Simulation summary

| compound | space group | case | theory | remark | result |
|---|---|---|---|---|---|
| beta-Si₃N₄ | P6₃/m | Bi_{Si} center, charge -2, spin 1/2, about Cs symmetry, nucleus: Si with 4 N at 1.67 to 1.78 Å, 3.46 Å from the atom with the most spin, mean of 2 alike | r²SCAN on HSE06 geometries | - | net spin on the atom (in its Voronoi cell) 0.006 electrons |
| wurtzite GaN | P63mc | Mn on Ga's site next to a vacancy of Ga, charge +2, spin 5/2, about Cs symmetry, nucleus: Mn with 4 N at 1.68 to 1.87 Å, part of the defect and with the most spin | DD-PBE0 on HSE06 geometries | a state with opposed spins is lower; the ground state is unsure | net spin on the atom (in its Voronoi cell) 2.063 electrons |
| 4H-SiC | - | nearest-neighbor Ti_{Si}–S_{C} pair, 4H polytype, charge 0, spin 1, on the quasi-cubic site of C and the quasi-cubic site of Si, about C3v symmetry, nucleus: Si with 3 C at 1.84 to 1.86 Å and 1 S at 2.16 Å, 3.73 Å from the atom with the most spin, mean of 3 alike | HSE | - | net spin on the atom (in its Voronoi cell) 0.033 electrons; net s spin on the atom (in its PAW sphere) 0.005 electrons; net p spin on the atom (in its PAW sphere) 0.010 electrons; net d spin on the atom (in its PAW sphere) 0.003 electrons |
| monoclinic HfO2 | P21/c | Mg on Hf's site next to interstitial Cu, charge 0, spin 1/2, about C1 symmetry, nucleus: Hf with 7 O at 2.07 to 2.22 Å and 1 Cu at 2.65 Å, 2.65 Å from the atom with the most spin | r²SCAN on HSE06 geometries | - | net spin on the atom (in its Voronoi cell) -0.005 electrons |
| alpha-Al₂O₃ | R3̄c | nearest-neighbor Y_{Al}–C_{Al} pair, charge 0, spin 1/2, about C1 symmetry, nucleus: Al with 6 O at 1.78 to 2.18 Å, 3.16 Å from the atom with the most spin, mean of 2 alike | PBEsol on HSE06 geometries | - | net spin on the atom (in its Voronoi cell) 0.009 electrons |
| wurtzite ZnO | P6₃mc | nearest-neighbor Sn_{Zn}–Cu_{Zn} pair, charge +2, spin 1/2, about C1 symmetry, nucleus: Sn with 4 O at 1.95 to 1.96 Å, part of the defect, 3.49 Å from the atom with the most spin | r²SCAN on HSE06 geometries | - | net spin on the atom (in its Voronoi cell) -0.001 electrons |
| cubic InP | F4̄3m | Ga_{P} center, charge 0, spin 1, about C3v symmetry, nucleus: Ga with 4 In at 2.54 to 2.69 Å, part of the defect and with the most spin | r²SCAN on HSE06 geometries | the ground state is unsure | net spin on the atom (in its Voronoi cell) 0.600 electrons |
| diamond cubic Si | Fd-3m | B on Si's site next to Te on Si's site, charge 0, spin 1/2, about Cs symmetry, nucleus: Si with 4 Si at 2.36 Å, 5.8 Å from the atom with the most spin, mean of 2 alike | PBEsol on HSE06 geometries | the cell is far too small for this state; sensitive to the k-mesh | net spin on the atom (in its Voronoi cell) 0.006 electrons |
| tetragonal SrTiO₃ | I4/mcm | Ag_{Ti} center, charge -1, spin 1, about C1 symmetry, nucleus: Ti with 6 O at 1.88 to 2.04 Å, 3.94 Å from the atom with the most spin | DD-PBE0 on HSE06 geometries | some of the distortion may be the host's own | net spin on the atom (in its Voronoi cell) 0.020 electrons |
| HfZrO₄ | Pc | nearest-neighbor Ti_{Hf}–C_{O} pair, polar orthorhombic phase, Hf and Zr in alternate (001) planes, charge -1, spin 1/2, on the O site with 2 Hf and 1 Zr at a mean 2.11 Å, about C1 symmetry, nucleus: Hf with 6 O at 2.04 to 2.27 Å and 1 C at 2.25 Å, 2.25 Å from the atom with the most spin | r²SCAN on HSE06 geometries | this charge is never the stable one | net spin on the atom (in its Voronoi cell) 0.004 electrons |
| zincblende SiGe | F4̄3m | Mnᵢ center, an ordered alloy, charge +2, spin 5/2, about Td symmetry, nucleus: Si with 4 Ge at 2.40 to 2.47 Å and 1 Mn at 2.51 Å, 2.51 Å from the atom with the most spin, mean of 4 alike | HSE | - | net spin on the atom (in its Voronoi cell) 0.040 electrons; net s spin on the atom (in its PAW sphere) -0.002 electrons; net p spin on the atom (in its PAW sphere) 0.008 electrons; net d spin on the atom (in its PAW sphere) 0.004 electrons |
| β-Ga₂O₃ | C2/m | nearest-neighbor Fe_{Ga}–F_{O} pair, charge 0, spin 2, on the O site with 3 Ga at a mean 1.91 Å and the Ga site with 6 O at a mean 2.00 Å, about C1 symmetry, nucleus: Fe with 5 O at 1.98 to 2.19 Å and 1 F at 2.26 Å, part of the defect and with the most spin | PBEsol on HSE06 geometries | - | net spin on the atom (in its Voronoi cell) 3.636 electrons |